First-principles data

| Formula | Symmetry | System | Theory | Remark | Result |
|---|---|---|---|---|---|
| YAlSe3 | Pm | - | AMSET (on r²SCAN's bands) | - | μn (photodiode) 14.6 cm² V⁻¹ s⁻¹; hole mobility in the photodiode 5.3 cm² V⁻¹ s⁻¹ |
| SbSe₂ | C2/m | - | AMSET (on HSE06's bands) | - | μn (photodiode) 66.4 cm² V⁻¹ s⁻¹; hole mobility in the photodiode 88.2 cm² V⁻¹ s⁻¹ |
| germanium oxide | Fdd2 | - | AMSET (on r²SCAN's bands) | - | μn (photodiode) 56.6 cm² V⁻¹ s⁻¹; hole mobility in the photodiode 1.2 cm² V⁻¹ s⁻¹ |
| Aurivillius-phase W₂Bi₂O₉ | Pbcn | - | AMSET (on r²SCAN's bands) | - | μn (photodiode) 11.8 cm² V⁻¹ s⁻¹; hole mobility in the photodiode 2.3 cm² V⁻¹ s⁻¹ |
| Tl2Sn2S5 | C2/c | wavelength: 355, thickness: 2000, diameter: 80, bias: 5, gap: HSE06, bands: semilocal, electron mobility: 20, hole mobility: 1.5, permittivity: 10, shift: 0.7 | a device simulation on DFT inputs | with an input set by hand | μn (photodiode) 20.0 cm² V⁻¹ s⁻¹; hole mobility in the photodiode 1.5 cm² V⁻¹ s⁻¹ |
| K₄TeO₄ | P1̄ | - | AMSET (on r²SCAN's bands) | - | μn (photodiode) 1.1 cm² V⁻¹ s⁻¹; hole mobility in the photodiode 0.5 cm² V⁻¹ s⁻¹ |
| Na₂Si₂S₅ | Cmcm | wavelength: 355, thickness: 2000, diameter: 80, bias: 5, gap: HSE06, bands: semilocal, hole mobility: 0.8 | AMSET (on r²SCAN's bands) | with an input set by hand | μn (photodiode) 4.6 cm² V⁻¹ s⁻¹ |
| HgCuAgSiS₄ | I4̄ | - | AMSET (on HSE06's bands) | - | μn (photodiode) 121.3 cm² V⁻¹ s⁻¹; hole mobility in the photodiode 10.4 cm² V⁻¹ s⁻¹ |
| zircon-type ScAsO4 | I41/amd | wavelength: 193, thickness: 1000, diameter: 30, bias: 2, gap: G0W0, bands: semilocal | AMSET (on r²SCAN's bands) | - | μn (photodiode) 60.7 cm² V⁻¹ s⁻¹; hole mobility in the photodiode 6.4 cm² V⁻¹ s⁻¹ |
| LaTeI | Pnma | wavelength: 193, thickness: 2000, diameter: 50, bias: 3, gap: HSE06, bands: semilocal | AMSET (on r²SCAN's bands) | - | μn (photodiode) 6.6 cm² V⁻¹ s⁻¹; hole mobility in the photodiode 5.5 cm² V⁻¹ s⁻¹ |
| Zr3GeO8 | I-42m | - | AMSET (on r²SCAN's bands) | - | μn (photodiode) 11.6 cm² V⁻¹ s⁻¹; hole mobility in the photodiode 4.9 cm² V⁻¹ s⁻¹ |
| orthorhombic BaSi2 | Pnma | - | AMSET (on r²SCAN's bands) | - | μn (photodiode) 34.1 cm² V⁻¹ s⁻¹; hole mobility in the photodiode 32.8 cm² V⁻¹ s⁻¹ |
| bismuth disulfide | C2/m | - | AMSET (on HSE06's bands) | - | μn (photodiode) 64.2 cm² V⁻¹ s⁻¹; hole mobility in the photodiode 69.0 cm² V⁻¹ s⁻¹ |
| Cs2Se | Pnma | - | AMSET (on r²SCAN's bands) | - | μn (photodiode) 24.0 cm² V⁻¹ s⁻¹; hole mobility in the photodiode 1.3 cm² V⁻¹ s⁻¹ |
| InAsSe | Pnma | - | AMSET (on HSE06's bands) | - | μn (photodiode) 299.1 cm² V⁻¹ s⁻¹; hole mobility in the photodiode 72.7 cm² V⁻¹ s⁻¹ |
| Ag₂Ba₂Se₃ | C2/m | - | AMSET (on HSE06's bands) | - | μn (photodiode) 84.5 cm² V⁻¹ s⁻¹; hole mobility in the photodiode 15.0 cm² V⁻¹ s⁻¹ |